SCAN gives a nanosheet of C (ΔL/L0 = +4.8% along the in-plane direction orthogonal to a shortest lattice vector, other dimensions clamped) a VBM depth below vacuum of 4.44 eV.
PBEsol gives SrPtGe3 (I4mm) an atomic volume of 20.3 Å³ per atom.
rev-vdW-DF2 gives h-BN (P6_3/mmc) (ε_[0001] = +3%, uniaxial) an electron band mass of 0.57 m_0.
PET-MAD-S 1.6 (machine-learned potential) predicts that Zn3Bi2S2Cl8 (C2/m) has a formation enthalpy of -1.07 eV per atom.
PBE predicts that TaNbN2 (C2/m) (-3% (001) biaxial strain) has an electronic DOS in a window of about ±0.2 eV centered on the Fermi energy of 0.178 states/eV per atom, an E_strained − E_unstrained of 42.68 meV per atom and a mean in-plane normal stress in the tension-positive convention of -22.36 GPa.
r2SCAN gives ZrTi3Si8 (Amm2) (-0.75% uniaxial strain along [100]) (remark: doubtful: the average over energy may be far from the value at the Fermi level itself, and can even change the other way) an electronic DOS in a window of about ±0.4 eV centered on the Fermi energy of 0.266 states/eV per atom.
PBE predicts that ScInO3 (R32) has a harmonic average of the effective mass of holes over crystal directions of 1.429 m_0.
LAK predicts that SnGe3 (R3m) has a formation enthalpy of 0.06 eV per atom.